Computed values

At the r2SCAN+rVV10 level, amorphous Y39Hf38La23 oxynitride with 45% N (remark: a learned potential made the glass; this method failed its lab check; its conductivities tend to be low) shows an Allen–Feldman thermal conductivity κAF at 300 K of 0.739 W m⁻¹ K⁻¹ and a Dth at 300 K of 0.349 mm²/s.
At the r2SCAN+rVV10 level, a-Si0.91Sr0.09O1.91 (remark: a learned potential made the glass; this method failed its lab check; its conductivities tend to be low) shows an Allen–Feldman thermal conductivity κAF at 300 K of 0.845 W m⁻¹ K⁻¹ and a Dth at 300 K of 0.496 mm²/s.
According to r2SCAN+rVV10, amorphous silicon aluminum oxynitride (Al/(Si+Al) = 0.18, N/(N+O) = 0.68) (remark: a learned potential made the glass; this method failed its lab check; its conductivities tend to be low) has an Allen–Feldman thermal conductivity κAF at 300 K of 1.30 W m⁻¹ K⁻¹ and a Dth at 300 K of 0.622 mm²/s.
At the r2SCAN+rVV10 level, amorphous silicon strontium oxynitride (Sr/(Si+Sr) = 0.38, N/(N+O) = 0.37) (remark: a learned potential made the glass; this method failed its lab check; its conductivities tend to be low) shows an Allen–Feldman thermal conductivity κAF at 300 K of 0.686 W m⁻¹ K⁻¹ and a Dth at 300 K of 0.352 mm²/s.
According to r2SCAN+rVV10, amorphous boron-carbon-hydrogen (10 at.% B, 58 at.% C and 32 at.% H, density 2.536 g/cm³) (remark: a learned potential made the glass; the glass is under strong stress; this method failed its lab check; its conductivities tend to be low) has an Allen–Feldman thermal conductivity κAF at 300 K of 1.69 W m⁻¹ K⁻¹ and a Dth at 300 K of 0.808 mm²/s.
According to r2SCAN+rVV10, amorphous Hf50Si50 oxynitride with 50% N (remark: a learned potential made the glass; this method failed its lab check; its conductivities tend to be low) has an Allen–Feldman thermal conductivity κAF at 300 K of 0.692 W m⁻¹ K⁻¹ and a Dth at 300 K of 0.309 mm²/s.
According to r2SCAN+rVV10, amorphous zirconium yttrium oxynitride (Y/(Zr+Y) = 0.36, N/(N+O) = 0.2) (remark: a learned potential made the glass; this method failed its lab check; its conductivities tend to be low) has an Allen–Feldman thermal conductivity κAF at 300 K of 0.962 W m⁻¹ K⁻¹ and a Dth at 300 K of 0.407 mm²/s.
At the r2SCAN+rVV10 level, a-Zr0.53Ta0.4Lu0.07O2.16 (remark: a learned potential made the glass; this method failed its lab check; its conductivities tend to be low) shows an Allen–Feldman thermal conductivity κAF at 300 K of 0.833 W m⁻¹ K⁻¹ and a Dth at 300 K of 0.348 mm²/s.
At the r2SCAN+rVV10 level, a-Si0.82Y0.18O1.91 (remark: a learned potential made the glass; this method failed its lab check; its conductivities tend to be low) shows an Allen–Feldman thermal conductivity κAF at 300 K of 0.802 W m⁻¹ K⁻¹ and a Dth at 300 K of 0.441 mm²/s.
At the r2SCAN+rVV10 level, amorphous Sn52Si26Zn22 oxide (remark: a learned potential made the glass; this method failed its lab check; its conductivities tend to be low) shows an Allen–Feldman thermal conductivity κAF at 300 K of 0.673 W m⁻¹ K⁻¹ and a Dth at 300 K of 0.292 mm²/s.
At the r2SCAN+rVV10 level, a-S0.48Te0.27Ge0.2Sb0.05 (remark: a learned potential made the glass; this method failed its lab check; its conductivities tend to be low) shows an Allen–Feldman thermal conductivity κAF at 300 K of 0.141 W m⁻¹ K⁻¹ and a Dth at 300 K of 0.114 mm²/s.
According to r2SCAN+rVV10, amorphous Ge72La5Te23 oxide (remark: a learned potential made the glass; this method failed its lab check; its conductivities tend to be low) has an Allen–Feldman thermal conductivity κAF at 300 K of 0.549 W m⁻¹ K⁻¹ and a Dth at 300 K of 0.270 mm²/s.
According to r2SCAN+rVV10, a-Ta0.72Ba0.28O2.08 (remark: a learned potential made the glass; this method failed its lab check; its conductivities tend to be low) has an Allen–Feldman thermal conductivity κAF at 300 K of 0.537 W m⁻¹ K⁻¹ and a Dth at 300 K of 0.259 mm²/s.
At the r2SCAN+rVV10 level, amorphous Hf38Zr29La21Al12 oxide (remark: a learned potential made the glass; this method failed its lab check; its conductivities tend to be low) shows an Allen–Feldman thermal conductivity κAF at 300 K of 0.814 W m⁻¹ K⁻¹ and a Dth at 300 K of 0.341 mm²/s.
At the r2SCAN+rVV10 level, a-Al0.51Hf0.26Y0.23O1.63 (remark: a learned potential made the glass; this method failed its lab check; its conductivities tend to be low) shows an Allen–Feldman thermal conductivity κAF at 300 K of 0.887 W m⁻¹ K⁻¹ and a Dth at 300 K of 0.368 mm²/s.
At the r2SCAN+rVV10 level, a-Al0.57Zn0.37Si0.06O1.35 (remark: a learned potential made the glass; this method failed its lab check; its conductivities tend to be low) shows an Allen–Feldman thermal conductivity κAF at 300 K of 0.976 W m⁻¹ K⁻¹ and a Dth at 300 K of 0.395 mm²/s.
According to r2SCAN+rVV10, melt-quenched amorphous Sn₀.₃₉Al₀.₃₁Ga₀.₃O₁.₆₉₅ (remark: a learned potential made the glass; this method failed its lab check; its conductivities tend to be low) has an Allen–Feldman thermal conductivity κAF at 300 K of 0.873 W m⁻¹ K⁻¹ and a Dth at 300 K of 0.348 mm²/s.
According to r2SCAN+rVV10, amorphous silicon-carbon-hydrogen (31 at.% Si, 43 at.% C and 26 at.% H, density 2.373 g/cm³) (remark: a learned potential made the glass; this method failed its lab check; its conductivities tend to be low) has an Allen–Feldman thermal conductivity κAF at 300 K of 1.03 W m⁻¹ K⁻¹ and a Dth at 300 K of 0.526 mm²/s.
At the r2SCAN+rVV10 level, a-Al0.8Mg0.14Sr0.06O1.4 (remark: a learned potential made the glass; this method failed its lab check; its conductivities tend to be low) shows an Allen–Feldman thermal conductivity κAF at 300 K of 1.36 W m⁻¹ K⁻¹ and a Dth at 300 K of 0.565 mm²/s.
According to r2SCAN+rVV10, melt-quenched amorphous Al₀.₅₆Ti₀.₂₉Sc₀.₁₅O₁.₆₄₅ (remark: a learned potential made the glass; this method failed its lab check; its conductivities tend to be low) has an Allen–Feldman thermal conductivity κAF at 300 K of 1.33 W m⁻¹ K⁻¹ and a Dth at 300 K of 0.523 mm²/s.
According to r2SCAN+rVV10, a-Ge0.5S0.3Si0.11Sb0.09 (remark: a learned potential made the glass; this method failed its lab check; its conductivities tend to be low) has an Allen–Feldman thermal conductivity κAF at 300 K of 0.237 W m⁻¹ K⁻¹ and a Dth at 300 K of 0.156 mm²/s.
At the r2SCAN+rVV10 level, a-In0.53Ge0.28Ga0.19O1.64 (remark: a learned potential made the glass; this method failed its lab check; its conductivities tend to be low) shows an Allen–Feldman thermal conductivity κAF at 300 K of 0.718 W m⁻¹ K⁻¹ and a Dth at 300 K of 0.296 mm²/s.
At the r2SCAN+rVV10 level, a-Al0.42Te0.58O1.79 (remark: a learned potential made the glass; this method failed its lab check; its conductivities tend to be low) shows an Allen–Feldman thermal conductivity κAF at 300 K of 0.575 W m⁻¹ K⁻¹ and a Dth at 300 K of 0.276 mm²/s.
According to r2SCAN+rVV10, a-Se0.54Sb0.25Ge0.21 (remark: a learned potential made the glass; this method failed its lab check; its conductivities tend to be low) has an Allen–Feldman thermal conductivity κAF at 300 K of 0.160 W m⁻¹ K⁻¹ and a Dth at 300 K of 0.119 mm²/s.
According to r2SCAN+rVV10, amorphous Sb55Ge8S37 (remark: a learned potential made the glass; this method failed its lab check; its conductivities tend to be low) has an Allen–Feldman thermal conductivity κAF at 300 K of 0.160 W m⁻¹ K⁻¹ and a Dth at 300 K of 0.119 mm²/s.
According to r2SCAN+rVV10, a-Se0.57Si0.43 (remark: a learned potential made the glass; this method failed its lab check; its conductivities tend to be low) has an Allen–Feldman thermal conductivity κAF at 300 K of 0.179 W m⁻¹ K⁻¹ and a Dth at 300 K of 0.145 mm²/s.
According to r2SCAN+rVV10, a-Hf0.51Zr0.4Sr0.09O1.91 (remark: a learned potential made the glass; this method failed its lab check; its conductivities tend to be low) has an Allen–Feldman thermal conductivity κAF at 300 K of 0.852 W m⁻¹ K⁻¹ and a Dth at 300 K of 0.348 mm²/s.
According to r2SCAN+rVV10, amorphous Sb58Ge5S37 (remark: a learned potential made the glass; this method failed its lab check; its conductivities tend to be low) has an Allen–Feldman thermal conductivity κAF at 300 K of 0.163 W m⁻¹ K⁻¹ and a Dth at 300 K of 0.121 mm²/s.
At the r2SCAN+rVV10 level, a-Sn0.48In0.3Ga0.22Ox (remark: a learned potential made the glass; this method failed its lab check; its conductivities tend to be low) shows an Allen–Feldman thermal conductivity κAF at 300 K of 0.803 W m⁻¹ K⁻¹ and a Dth at 300 K of 0.325 mm²/s.
According to r2SCAN+rVV10, a-S0.69As0.24Sb0.07 (remark: a learned potential made the glass; this method failed its lab check; its conductivities tend to be low) has an Allen–Feldman thermal conductivity κAF at 300 K of 0.172 W m⁻¹ K⁻¹ and a Dth at 300 K of 0.123 mm²/s.
At the r2SCAN+rVV10 level, amorphous Zr53La23Hf12Ti12 oxide (remark: a learned potential made the glass; this method failed its lab check; its conductivities tend to be low) shows an Allen–Feldman thermal conductivity κAF at 300 K of 0.893 W m⁻¹ K⁻¹ and a Dth at 300 K of 0.371 mm²/s.
According to r2SCAN+rVV10, a-Si0.81Ca0.19O1.81 (remark: a learned potential made the glass; the cells have voids; this method failed its lab check; its conductivities tend to be low) has an Allen–Feldman thermal conductivity κAF at 300 K of 0.864 W m⁻¹ K⁻¹ and a Dth at 300 K of 0.485 mm²/s.